DFT results

| Formula | Symmetry | System | Functional | Remark | Result | expt. |
|---|---|---|---|---|---|---|
| LaPuBr6 | P-3 | - | PET-OMat-S (machine-learned potential) | - | E_f -1.96 eV/atom | - |
| PtPd5 | C2/m | (100) slab, 9.0-Å-thick slab | DFT-r2SCAN | - | calculated bandgap 0.00 eV | - |
| Pb4CdS5 | Immm | (100) slab, 8.2-Å-thick slab | revTPSS | doubtful: the cells may differ in a second way, such as a distortion that only some of them made, so their differences needn't come from the stated change | electron affinity (EA) 3.23 eV | - |
| Rb2LiRhBr6 | P-3m1 | (11-20) slab, 10.9-Å-thick slab | DFT-HSE06 | - | average nearest-neighbour interatomic distance 2.687 Å; separation of the film's two opposite outermost atomic planes 10.84 Å; smallest interatomic separation 2.477 Å | - |
| LaYO3 | P6/mmm | (10-11) slab, 12.1-Å-thick slab | DFT-HSE06 | - | electron affinity (EA) 1.23 eV | - |
| K3RbAl4As4O2 | P1 | - | DFT-HSE06 | - | mixing energy relative to Rb2Al2As2O and K2Al2As2O in the C2/m structure 1.945 meV atom⁻¹ | - |
| K2MgH3F | Immm | (100) slab, 9.9-Å-thick slab | HISS | doubtful: it includes the strain energy of another functional's geometry | γ_surf 0.37 J/m2 | - |
| Y2Mn3FeSi4 | P-4m2 | cobalt-on-iron substitution (CoFe), substituted fraction x = 1/4 | PBEsol+DMFT | - | largest screened d-shell local moment in the paramagnetic phase 2.315 μB; maximum short-time (τ = 0) d-shell moment 2.800 μB | - |
| BaRhO6I | P312 | neutral Rh interstitial, 27-atom cell | DFT-r2SCAN | - | maximum host-atom displacement 1.280 Å | - |
| Ni2Si | - | (100) surface slab, approximately 8 Å thick, with Pt on the outermost Ni sites | DFT-PBEsol | - | vacuum work function 5.11 eV | - |
| ZrTi2MoGe8 | C222 | - | PET-OMAD-S (machine-learned potential) | - | incompressibility 127 GPa | - |
| Sr2AgGa | Amm2 | - | DFT-PBEsol | - | D(E) averaged from about 0.4 eV below to about 0.4 eV above EF 0.789 states/eV per atom | - |
| Sr2ZrSnO6 | P21/c | (010) slab, 5.8-Å-thick slab | SG4 | - | electron affinity (EA) 1.93 eV | - |
| Ti5Te8 | C2/m | neutral tellurium vacancy (VTe) (site 1 of 3), supercell of 26 atoms | DFT-HSE06 | - | D(E) averaged from about 0.4 eV below to about 0.4 eV above EF 0.435 states/eV per atom | - |
| CuCd2GaTe3S | Cm | - | DFT-PBEsol | - | E_f -0.34 eV/atom | - |
| Cd5Zn3Se8 | P3m1 | neutral zinc self-interstitial (Zn_i), 48-atom supercell, elemental reference states | DFT-PBEsol | - | formation enthalpy 1.73 eV | - |
| Mg2Cu3Zn | P63/mmc | neutral Zn-on-Cu antisite, 36-atom cell, from the pure elements | SG4 | doubtful: it includes the strain energy of another functional's geometry | formation enthalpy -0.18 eV | - |
| In2NAs | Pmc21 | neutral indium vacancy (VIn) (site 1 of 2), 32-atom supercell, elemental reference states | DFT-r2SCAN | - | formation enthalpy 3.80 eV | - |
| KMnCl3 | P21/m | - | DFT-HSE06 | not the ground state | E_f -1.81 eV/atom | KMnCl3 (phase not stated): formation enthalpy -223.4 kcal/mol (298 K, solution calorimetry) |
| Sr3GeO | Pnma | (100) slab, 7.1-Å-thick slab | DFT-PBEsol | - | γ_surf 0.59 J/m2 | - |
| BNbO4 | F-43m | - | DFT-HSE06 | - | cell parameter a 7.567 Å; volumetric mass density 2.571 g cm⁻³; average nearest-neighbour interatomic distance 1.517 Å; smallest interatomic separation 1.457 Å | BNbO4 (zircon type, I41/amd): density 5.27 g/cm³ (X-ray density) |
| MgEr2 | I4/mmm | (001) slab, 6.6-Å-thick slab | PBEsol+SOC | - | magnetic moment 1.44 Bohr magnetons per atom | - |
| Zr4SnSe10 | - | free-standing 2D crystal | DFT-r2SCAN | - | electron affinity (EA) 5.41 eV | - |
| Sc2AuGa3 | P3m1 | - | PET-OMAD-S (machine-learned potential) | - | G_VRH 53.60 GPa; Young's modulus (Voigt–Reuss–Hill average) 134.9 GPa; second-order elastic constant C11 177.0 GPa; second-order elastic constant C12 86.43 GPa; second-order elastic constant C13 49.50 GPa; second-order elastic constant C33 133.7 GPa | - |